| Formula | Case | Functional | Remark | Core-level Pt 4f7/2 binding energy (from the Fermi level, calibrated to one measured line) [eV] | Core-level Pt 4f7/2 binding-energy shift (relative to the substrate's own line) [eV] | Initial-state part of the Pt 4f7/2 shift (relative to the substrate's own line) [eV] | Final-state (screening) part of the Pt 4f7/2 shift (relative to the substrate's own line) [eV] |
|---|---|---|---|---|---|---|---|
| pristine platinum (111) substrate | surface Pt atom (bonded to 9 Pt, and to Si of the adsorbate; 0.1 Å above the adsorbate-free surface's top heavy atom; one of 2 alike) beside reacted SiH2I2 (split into SiH (on Pt), H (on Pt) and 2 × I (on Pt)), coverage 0.94 per nm² | r2SCAN ΔSCF on r2SCAN+rVV10 geometries | its lab check passed, but had no case like this; other products may be lower | 71.39 | 0.33 | -0.10 | 0.43 |